Computed values

Formula & Symmetry & Case & Functional & Remark & Result \\
\hline
LuGaAl2O6 & R3 & - & TPSS & - & hole effective mass mh* harmonically averaged over directions 1.628 mₑ \\
GaAlO3 & R3c & - & DFT (r2SCAN) & doubtful: it includes the strain energy of another functional's geometry & ΔEf -2.7 eV/atom \\
Ba2ZrPbO6 & I4/m & - & rev-vdW-DF2 & - & calculated minimum vertical band gap 2.291 eV \\
ordered FeSe0.75Te0.25 & Pmm2 & (001) biaxial strain, ε = +2% & DFT-PBEsol & - & unit-cell parameter a 3.876 angstrom; b-axis lattice constant 5.006 angstrom; unit-cell parameter c 6.498 angstrom; crystallographic density Dx 7.743 g/cm³; mean nearest-neighbor separation 2.464 angstrom; minimum first-shell coordination distance d_min of Fe 2.410 angstrom \\